Simulation summary

L10 FePd in P4/mmm was studied in PET-OMat-S (machine-learned potential), where its formation energy from the elements equals -0.06 eV/atom.

Sn$_{4}$SSe$_{7}$ in P3m1, trigonal was studied in PBEsol (remark: doubtful: it includes the strain energy of another functional's geometry), where its formation energy from the elements equals -0.36 eV/atom.

AuCu3-type LaBi$_{3}$ was studied in r2SCAN, where its formation energy from the elements equals -0.60 eV/atom.

jacutingaite (Pt$_{2}$HgSe$_{3}$) was studied in PBE, where its formation energy from the elements equals -0.36 eV/atom.

Within PET-OMat-S (machine-learned potential), ScCdSi in P$\bar{6}$m2, hexagonal is found to have a formation energy from the elements of -0.25 eV/atom.

When HfSiO4 (hafnon (zircon structure), I41/amd) is measured, the formation enthalpy is -2050.6 kJ/mol (298 K, drop solution calorimetry). HfSiO$_{4}$ in Pmma, orthorhombic was studied in MACE-MPA-0 (machine-learned potential), where its formation energy from the elements equals -3.15 eV/atom.

Within MACE-MPA-0 (machine-learned potential), WNiAl$_{2}$ in Fm$\bar{3}$m, cubic is found to have a formation energy from the elements of -0.03 eV/atom.

Within PBE, Li2ScTaTe4 in P2/m, no. 10 is found to have a formation energy from the elements of -0.79 eV/atom.

Within PBE, LiCuH$_{2}$ in I$\bar{4}$2d, tetragonal is found to have a formation energy from the elements of -0.19 eV/atom.

Within r2SCAN, CaPbSn$_{2}$O$_{6}$ in Pmm2, orthorhombic is found to have a formation energy from the elements of -1.99 eV/atom.

Within MS2, Zn$_{2}$SiGeSb$_{4}$ in Pc, monoclinic (remark: doubtful: it includes the strain energy of another functional's geometry) is found to have a formation energy from the elements of 0.07 eV/atom.

Within PBEsol, KFe$_{2}$Sb$_{2}$ in I4/mmm, tetragonal is found to have a formation energy from the elements of -0.08 eV/atom.